DFT results

Compound; Symmetry; Theory; Result
triclinic C16H12Cl2N4Zn; P-1, triclinic; r2SCAN+rVV10; m_e* 3.20 m_e
rhombohedral rubidium potassium sodium bromide Rb3K4NaBr8; R-3m, rhombohedral; r2SCAN+rVV10; "electron occupation of the 4p subshell per rubidium atom 6.0; Rb 4p-band center vs. VBM (occupied states) -8.64 eV; electron occupation of the 3p subshell per potassium atom 6.0; K 3p-band center vs. VBM (occupied states) -11.45 eV; electron occupation of the 4p subshell per bromine atom 5.8; Br 4p-band center vs. VBM (occupied states) -0.49 eV"